First-principles data

Crystal; System; Theory; Remark; Energy relative to AbbA BccB stacking [meV per unit cell]; Interlayer spacing between the facing atomic planes [Å]
bilayer of GaSe-type In2SSe (Se-In-In-S from the bottom) on GaSe-type In2SSe (S-In-In-Se from the bottom) midway between AbbA BccB and AbbA CaaC stacking; stacking written from the bottom layer up, anion sites capitalized; rev-vdW-DF2; "not checked against measurements; sensitive to the choice of valence shells"; 17.64; 3.172
2L GaSe (parallel, AbbA BccB → AbbA CaaC midpoint); biaxial strain of +2%, stacking sequence read from the bottom up, capital letters denote anions; rev-vdW-DF2; "not checked against measurements; sensitive to the choice of valence shells"; 16.27; 3.293